* copper aluminum sulfide Cu4AlS5 [I-4], (231) slab: r2SCAN surface energy 0.63 J/m2
* AgCuCdSiSe4 [I-4]: HSE06 formation energy -0.50 eV/atom
* CsDySb2Te5 [Pnma]: HSE06 (remark: 4f levels left out) calculated least direct gap 1.11 eV
* RbSbF4 [Ama2]: r2SCAN density 4.22 g/cm³, energy above competing phases -7 meV/atom, cohesive energy 3.87 eV/atom
* LiSrO [P4/nmm], (112) surface: r2SCAN (remark: perhaps lowered by a distortion) surface energy 0.55 J/m2
* Li2Y2MgHfZr3N8 [P3m1]: r2SCAN, harmonic lowest optical phonon at Γ (negative if imaginary) by r2SCAN 53 cm⁻¹, highest phonon at Γ without the LO shift by r2SCAN 652 cm⁻¹, lowest phonon among the waves that double the cell (negative if imaginary) by r2SCAN 31 cm⁻¹, most imaginary phonon (negative, or 0 if there is none) by r2SCAN 0 cm⁻¹, top of the phonon spectrum by r2SCAN 652 cm⁻¹, mean phonon frequency by r2SCAN 359 cm⁻¹
* Pt2Si [I4/mmm]: G0W0@r2SCAN lifetime of electrons at 2 eV by G0W0 9.4 fs, inelastic mean free path of electrons at 2 eV by G0W0 11.0 nm, inelastic mean free path of electrons at 5 eV by G0W0 2.3 nm, lifetime of holes at 2 eV by G0W0 14.3 fs, inelastic mean free path of holes at 2 eV by G0W0 9.7 nm
* cesium sodium gallium antimonide CsNa3Ga4Sb16 [P21/m]: r2SCAN+rVV10 bulk modulus 27 GPa